Simulation summary

## 2H-molybdenum disulfide in P6_3/mmc, hexagonal, molybdenum-site iron (FeMo), (0001)-oriented, in-plane biaxial strain of +1%, 1 of 8 sites doped
DFT-LDA results
total magnetic moment per cell: 2 μB
largest atomic spin magnetic moment: 1.656 μB

## rock-salt titanium carbide in Fm-3m, cubic
PET-OMAD-S (machine-learned potential) results
bulk modulus B0: 277 GPa
experimental value: bulk modulus = 242 GPa (cubic, polycrystal, 293 K)

## AuIn (110) in P4/mmm, tetragonal, 10.4 Å thick film
revPBE+D3(BJ) results
theoretical electronic band gap: 0.0 eV
experimental value: bulk AuIn (phase not stated): band gap = 0 eV (a metal, no gap)

## Ni2TlS2 in I4/mmm, (100) surface, 7.4 Å film
DFT-LDA results
γ_surf: 0.7 J/m2

## Hf5C2N3 in C2/m, monoclinic, nitrogen-site phosphorus (PN) (site 2 of 2), 1 of 9 replaced
DFT (PBEsol) results
substitution energy: 3.0 eV

## InGaN2 in Cm, neutral Ga vacancy (site 2 of 3), 36-atom cell
DFT (PBE) results
total magnetic moment per cell: 2.99 μB
largest atomic spin magnetic moment: 0.498 μB

## W3MoSe7Te in Cm, monoclinic, neutral selenium-site vacancy (VSe) (site 5 of 7), 24 atoms per supercell
rVV10 results
mean radial shift ⟨Δr⟩ of the defect's first neighbours (negative if inward): -0.087 Å
maximum host-atom displacement: 0.128 Å

## Al2CS (11-20) in R3m, rhombohedral, 5.2 Å thick film
HSE06 hybrid DFT results
electron affinity χ: 4.1 eV

## Mg4TeSe3 in R3m, rhombohedral, selenium-site bromine (BrSe) (site 1 of 3), biaxially strained by -3% in the ordered crystal's own (0001) plane, 1 out of 12
DFT (PBE) results
a-axis length: 4.197 Å
unit-cell edge length c: 43.99 Å
⟨d⟩ from the doped site to its 4 NNs: 2.784 Å
relative variation of the volume per atom: 1.230 %

## δ′-NbN in P63/mmc
r2SCAN meta-GGA results
N(E) within ~0.2 eV of EF: 0.180 states/eV per atom
average Fermi velocity: 4.567 10⁵ m/s

## rutile NiF2 in P42/mnm, S substituting for F, under -0.8% of biaxial strain in the (001) plane, 1 in 16
r²SCAN+rVV10 results
total magnetic moment per cell: 1 μB
largest atomic spin magnetic moment: 1.700 μB

## AgCuAl2 in R3m, (11-20) surface, 7.2 Å film
DFT (PBEsol) results
work function: 4.1 eV

## CsBaI3 in Pnma, (001) surface, 10.1 Å film
PBEsol+D3(BJ) results
remark: doubtful: it includes the strain energy of another functional's geometry
γ_surf: 0.3 J/m2

## ScYAlN3 in Cc, monoclinic
DFT (PBE) results
volume: 14 Å³ per atom

## LaYTe6, neutral tellurium-site vacancy (VTe) (next to 4 Te and 2 Y) in a sheet, 32-atom host supercell, chemical potentials taken from the elemental phases
DFT (PBEsol) results
remark: doubtful
formation energy E_f: 0.7 eV

## cobalt monogermanide, film, in (100) orientation,, film thickness ~11 Å
DFT (PBE) results
theoretical electronic band gap: 0.0 eV

## B1 lead selenide (110), 8.6 Å thick film
DFT (PBE) results
remark: doubtful: it includes the strain energy of another functional's geometry
γ_surf: 0.3 J/m2

## LuAlO3 in R3c
DFT (PBEsol) results
electron effective mass m*: 0.43 m0

## Hg5S3Te2 in Cm, neutral Hg vacancy (site 5 of 5), 30-atom cell, from the pure elements
PET-MAD-S 1.6 (machine-learned potential) results
formation energy E_f: 1.1 eV

## ScSi2TaO8 in I-4m2
SevenNet-0 (machine-learned potential) results
G_Hill: 93.90 GPa
Young's modulus (Voigt–Reuss–Hill average): 245.7 GPa
elastic stiffness c11: 378.2 GPa
elastic stiffness c12: 84.31 GPa
elastic stiffness c13: 145.1 GPa
elastic stiffness c33: 434.2 GPa

## HfZrN2 (11-20) in P-6m2, hexagonal, 9.5 Å thick film
r2SCAN meta-GGA results
remark: doubtful: it includes the strain energy of another functional's geometry
γ_surf: 2.6 J/m2

## W4SnMo3S16 in P-6m2, hexagonal
DFT (PBE) results
N(E) within ~0.4 eV of EF: 0.235 states/eV per atom

## rhombohedral perovskite lanthanum gallate
DFT (PBE) results
E_form: -2.6 eV per atom

## Al2GaAs3 in Imm2, (010) surface, 6.1 Å film
DFT (PBEsol) results
remark: doubtful: it includes the strain energy of another functional's geometry
γ_surf: 0.9 J/m2